{"formula": "intermetallic Sr3Pd4In4", "sg": "#71", "xc": "r²SCAN", "Sr 4d partial density of states at the Fermi level per eV per Sr atom": 0.31, "Pd 4d partial density of states at the Fermi level per eV per Pd atom": 0.16, "In 5s partial density of states at the Fermi level per eV per In atom": 0.058, "In 5p partial density of states at the Fermi level per eV per In atom": 0.60}
{"formula": "intermetallic Zr2TiIn2", "sg": "#12", "xc": "r²SCAN", "Zr 4d partial density of states at the Fermi level per eV per Zr atom": 0.61, "Ti 3d partial density of states at the Fermi level per eV per Ti atom": 0.61, "In 5s partial density of states at the Fermi level per eV per In atom": 0.015, "In 5p partial density of states at the Fermi level per eV per In atom": 0.16}
{"formula": "Fr2KAm2Si4O14", "sg": "#65", "xc": "r²SCAN", "Am 6d partial density of states at the Fermi level per eV per Am atom": 0.004, "Am 5f partial density of states at the Fermi level per eV per Am atom": 0.27, "Si 3p partial density of states at the Fermi level per eV per Si atom": 0.001, "O 2p partial density of states at the Fermi level per eV per O atom": 0.012}
{"formula": "magnesium palladium telluride MgPd9Te2", "sg": "#123", "xc": "r²SCAN", "Pd 4d partial density of states at the Fermi level per eV per Pd atom": 0.59, "Te 5s partial density of states at the Fermi level per eV per Te atom": 0.070, "Te 5p partial density of states at the Fermi level per eV per Te atom": 1.00}